Task: estimate the r2SCAN result for LaNi12 [I4/mmm, No. 139].
Answer: E_form 0.0 eV per atom